First-principles data

Within PBEsol, Nb5Pb [Cmmm] is found to have a lowest ω_opt(Γ) (< 0 if imaginary) of 81.01 1/cm.
PtAu2Zn3 [P4/mmm] was studied in HSE06, where its lowest ω_opt(Γ) (< 0 if imaginary) equals 45.20 1/cm.
Within AM05, InGe [P4/mmm] is found to have a lowest ω_opt(Γ) (< 0 if imaginary) of 68.91 1/cm.
Within MACE-MPA-0 (machine-learned potential), trigonal NaBaLaCl₆ [P3] is found to have a lowest ω_opt(Γ) (< 0 if imaginary) of 54.36 1/cm.
orthorhombic CsRbAu₂O₄ [Amm2] (pressurized to 2 GPa) was studied in PBEsol, where its lowest ω_opt(Γ) (< 0 if imaginary) equals 52.50 1/cm.
Within optB88-vdW, orthorhombic tin selenide [Pnma] is found to have a lowest ω_opt(Γ) (< 0 if imaginary) of 17.62 1/cm.
Within r²SCAN, GaAlAsSb [Pmc21] is found to have a lowest ω_opt(Γ) (< 0 if imaginary) of 53.82 1/cm.
monoclinic Ba₂In₂O₅ (barium indate) [P2₁/c] (lattice fixed to that of Ba₂Bi₂O₅) was studied in HSE06, where its lowest ω_opt(Γ) (< 0 if imaginary) equals -82.02 1/cm.
rhombohedral GaBP₂ [R3m] was studied in r²SCAN, where its lowest ω_opt(Γ) (< 0 if imaginary) equals 138.6 1/cm, its Tr(κL)/3 at 300 K equals 51.00 W/m-K, its phonon thermal conductivity κph in the plane normal to c at 300 K equals 51.88 W/m-K, its κL along the c axis at 300 K equals 49.24 W/m-K and its directionally averaged lattice thermal conductivity at 300 K without isotope scattering equals 55.31 W/m-K.
Within HSE06, tetragonal Ti₂NbAu [P4/mmm] (lattice fixed to that of Zr₂NbAu) is found to have a lowest ω_opt(Γ) (< 0 if imaginary) of 72.96 1/cm.
cubic ScZrRuPt [F-43m] was studied in LDA, where its lowest ω_opt(Γ) (< 0 if imaginary) equals 114.3 1/cm.
CdSbBr [P21/m] was studied in rVV10, where its lowest ω_opt(Γ) (< 0 if imaginary) equals 19.31 1/cm.
tetragonal Cs₂PbH₄ [I4/mmm] was studied in vdW-DF2, where its lowest ω_opt(Γ) (< 0 if imaginary) equals -826.0 1/cm.
monoclinic CdHgZnTe₃ [Cm] was studied in PET-OMat-S (machine-learned potential), where its lowest ω_opt(Γ) (< 0 if imaginary) equals 27.94 1/cm, its Tr(κL)/3 at 300 K equals 1.676 W/m-K and its directionally averaged lattice thermal conductivity at 300 K without isotope scattering equals 1.685 W/m-K.
Within PBEsol, HfSiO4 [P63mc] is found to have a lowest ω_opt(Γ) (< 0 if imaginary) of 17.45 1/cm.
orthorhombic Ca₂BiSb₂ [Immm] was studied in LDA, where its lowest ω_opt(Γ) (< 0 if imaginary) equals 48.06 1/cm.
Within PBEsol, tetragonal MgVRh₂ [P4/mmm] is found to have a lowest ω_opt(Γ) (< 0 if imaginary) of 109.1 1/cm.
Within r²SCAN, rhombohedral Y₂Te₃ (yttrium(III) telluride) [R-3c] is found to have a lowest ω_opt(Γ) (< 0 if imaginary) of 47.69 1/cm, a Tr(κL)/3 at 300 K of 2.677 W/m-K, a phonon thermal conductivity κph in the plane normal to c at 300 K of 2.174 W/m-K, a κL along the c axis at 300 K of 3.682 W/m-K and a directionally averaged lattice thermal conductivity at 300 K without isotope scattering of 2.700 W/m-K.
Within r²SCAN, TlInSeCl6 [I-4] (on the lattice of TlInSeBr6) is found to have a lowest ω_opt(Γ) (< 0 if imaginary) of -26.20 1/cm, an average high-frequency dielectric constant of 3.762 and a long-wavelength refractive index n∞ averaged over polarisation directions of 1.940.
rhombohedral BaCuZnIn [R3m] was studied in PBEsol, where its lowest ω_opt(Γ) (< 0 if imaginary) equals 63.48 1/cm, its phonon resistivity ρph perpendicular to c at T = 300 K equals 27.64 uOhm cm, its phonon-limited electrical resistivity ρc at 300 K equals 80.45 uOhm cm, its λ equals 0.684 and its 300 K electron mean free path equals 5.586 nm.
Within PBEsol, tetragonal Nb₂W [I4/mmm] is found to have a lowest ω_opt(Γ) (< 0 if imaginary) of 172.9 1/cm.
rhombohedral CaMnF₆ [R-3] was studied in SevenNet-l3i5 (machine-learned potential), where its lowest ω_opt(Γ) (< 0 if imaginary) equals 45.25 1/cm.
orthorhombic ordered Sc₀.₈Al₀.₂N [Immm] was studied in r²SCAN, where its lowest ω_opt(Γ) (< 0 if imaginary) equals -79.35 1/cm.
ZnO [P63mc] (+1% biaxial strain in the (11-20) plane) was studied in r²SCAN, where its lowest ω_opt(Γ) (< 0 if imaginary) equals 30.43 1/cm.
WP2 [C2/m] (-3% biaxial strain in the (100) plane) was studied in PBEsol, where its lowest ω_opt(Γ) (< 0 if imaginary) equals 136.2 1/cm.
monoclinic Na₂AsInTe₄ [P2/m] was studied in PBEsol, where its lowest ω_opt(Γ) (< 0 if imaginary) equals 36.58 1/cm.
Within HSE12, Zn2ScPd2 [C2/m] is found to have a lowest ω_opt(Γ) (< 0 if imaginary) of 75.03 1/cm.
orthorhombic Mo₂CuNi [Pmm2] was studied in HSE06, where its lowest ω_opt(Γ) (< 0 if imaginary) equals -64.91 1/cm.
Zr4CN [Cmmm] was studied in HSE06, where its lowest ω_opt(Γ) (< 0 if imaginary) equals 78.76 1/cm.
Within r²SCAN, trigonal Ni₂Zn₂Ge [P-3m1] is found to have a lowest ω_opt(Γ) (< 0 if imaginary) of 122.8 1/cm.
Within PBEsol, tetragonal Mg₂PbSiBi₄ [I-4] is found to have a lowest ω_opt(Γ) (< 0 if imaginary) of 11.47 1/cm.
monoclinic Ba₂V₃O₉ [P2₁] (ε_biax = -0.5% in the (001) plane) was studied in r²SCAN, where its lowest ω_opt(Γ) (< 0 if imaginary) equals 46.26 1/cm.